First-principles data

r2SCAN with HSE06's shift gives a-S0.55Ge0.25Sb0.2 (remark: a learned potential made the glass) an index of refraction (n) for 1550 nm light of 2.776.

r2SCAN+rVV10 predicts that a-SiTiOx (Si:Ti = 92:8) (remark: a learned potential made the glass) has a density ρ of 2.273 g/cm³, a Young's modulus of 65.7 GPa, an average cation coordination number of 4.03, an avg. bond length of 1.637 Å and an energy of formation from the elements of -2.99 eV per atom.